Simulation summary

Crystal, System, Method, Remark, Shortest distance from the central chromium atom to a ligand carbon atom [Å], Center-to-ligand d_max(Cr–C) [Å], Interatomic distance d(Cr-P) [Å], min ∠C-Cr-C [deg], Widest C–Cr–C angle [deg], Smallest angle between Cr–C and Cr–P bonds at the same Cr atom [deg]
gaseous Cr(CO)4(PF3)⁺, "doublet, cation of: tetracarbonyl(trifluorophosphine)chromium", ωB97X-D3(BJ), a ground state's spin is unsure, 1.968, 1.999, 2.311, 86, 177, 86